First-principles data

Calculations on the O_i defect in SrCa2O3 [P-3m1] with r2SCAN with HSE06 band edges yield a unpaired electrons (charge +1) of 1, a unpaired electrons (charge 0) of 0.00 and a unpaired electrons (charge -2) of 0.00. Calculations on the Sc_Hf-Ga_Hf associate in ordered Hf0.5Zr0.5O2 [Pc] (an ordered alloy) with DFT-r2SCAN (remark: the host may rearrange around Ga_Hf–Sc_Hf(0)) yield a binding energy (positive if they attract) (Ga_Hf(0) + Sc_Hf(0) → Ga_Hf–Sc_Hf(0)) of 0.47 eV. Calculations on SiS2 [P21/c] with r2SCAN+rVV10 yield a layer thickness between outermost nuclei of 5.66 Å, a layer spacing in the crystal of 5.95 Å and a shortest contact between layers of 3.64 Å. With r2SCAN+rVV10, we obtain for the (10-1) surface plane of La3BiAsO [P21/m] (terminated by Bi over 2 La) a tensile surface stress averaged over directions of 0.2 N/m. With DFT-HSE06, we obtain for the H_i-H_i associate in Si2N2O [Cmc21] a binding energy (positive if they attract) (H_i(+1) + H_i(+1) → H_i–H_i(+2)) of -0.83 eV and a binding energy (positive if they attract) (H_i(-1) + H_i(+1) → H_i–H_i(0)) of 3.29 eV. Calculations on the Mg_i defect in wolframite-type MgWO4 [P2/c] with r2SCAN with HSE06 band edges (remark: further charges may be stable) yield a unpaired electrons (charge +2) of 0.00, a unpaired electrons (charge +1) of 1 and a unpaired electrons (charge 0) of 2. With PBE0, we obtain for N on O's site next to a vacancy of Al in θ-Al2O3 [C2/m] (remark: N_O–v_Al(-3) may not be converged; N_O–v_Al(-4) may not be converged; N_O–v_Al can rearrange into a lower defect) a transition level above valence band (-3/-4) of 4.35 eV. With DFT-r2SCAN, we obtain for Ca2YTaO6 [P21/c] a calculated band gap of 4.6 eV. Calculations on the Zn_Ga defect in Zn2GaPN4 [I-4] (in equilibrium with the phases into which the crystal would decompose) with r2SCAN with HSE06 band edges (remark: further charges may be stable) yield a formation energy with Fermi level at valence band top (charge -1) of 2.86 eV. Calculations on the Li_i defect in MoO3 [P63/m] (in equilibrium with the phases into which the crystal would decompose) with r2SCAN with HSE06 band edges (remark: further charges may be stable) yield a formation energy with Fermi level at valence band top (charge +1) of -2.25 eV and a formation energy with Fermi level at valence band top (charge 0) of 1.23 eV. With r2SCAN+rVV10 with HSE06 band edges, we obtain for the Va_S defect in BPS4 [I222] (remark: further charges may be stable) a transition level above valence band (+1/0) of 0.21 eV and a transition level below conduction band (+1/0) of 2.88 eV. With DFT-r2SCAN, we obtain for the N_O defect in zircon (ZrSiO4) (remark: the host may rearrange around N_O(+4)) a transition level above valence band (+4/+2) of 0.14 eV. With r2SCAN with HSE06 band edges, we obtain for Si on Ga's site in GaAlP2 [R3m] (in the growth that favours it most) a formation energy with Fermi level in mid gap of 0.06 eV. With DFT-r2SCAN, we obtain for the (001) surface of PbZr3O7 [P21/m] (ending in O over O and Zr, from the bulk band edges) an electron affinity of 2.0 eV. With r2SCAN+rVV10, we obtain for V2O5 [P21/c] a nearest neighbours (V–O) of 1.60 Å. With DFT-r2SCAN, we obtain for the (001) surface plane of Sr2P6O17 [P21] (terminated by O over PO3 (out of PO4), half a plane of P, O (out of PO4) and Sr) a surface energy of 0.8 J/m2.